BEEF-vdW on rev-vdW-DF2 geometries run on clean RuO2(110) surface, ordered monolayer of the phosphonic acid C12H27O3P (R-PO(OH)2 → RPO3H* + H*, R = dodecyl, H* on a surface anion), molecular coverage 5.1 nm⁻², 2 per periodic cell (remark: not checked against measurements; r2SCAN+rVV10's magnetism here may be an artefact) finished: work function of the surface without the monolayer = 5.78 eV
optB88-vdW on rev-vdW-DF2 geometries run on bare Cu(100), ordered monolayer of the sulfonic acid C6H6O3S (R-SO3H → RSO3* + ½ H2, R = phenyl), 5.26 molecules per nm², 2 per cell (remark: not checked against measurements; noisy by about 0.05 eV) finished: work function of the surface without the monolayer = 4.83 eV
optB88-vdW on rev-vdW-DF2 geometries run on bare Pt(111) surface, ordered monolayer of the alcohol C10H5F17O (R-OH → RO* + ½ H2, R = 1H,1H,2H,2H-perfluorodecyl), molecular coverage 3 nm⁻², 1 per periodic cell (remark: not checked against measurements; noisy by about 0.05 eV) finished: work function of the surface without the monolayer = 5.99 eV
r2SCAN+rVV10 on rev-vdW-DF2 geometries run on bare Al(111) surface, ordered monolayer of the phosphonic acid C12H27O3P (R-PO(OH)2 → RPO3H* + ½ H2, R = dodecyl), molecular coverage 4.84 nm⁻², 1 per periodic cell (remark: not checked against measurements) finished: work function of the surface without the monolayer = 4.21 eV